K1 N12 Sr5 Ti4 V2 (P4mm, No. 99)
functional: r²SCAN
volume: 14.3 Å³ per atom

K2Sn2Se3 (P213)
functional: HSE06
theoretical band gap: 2.36 eV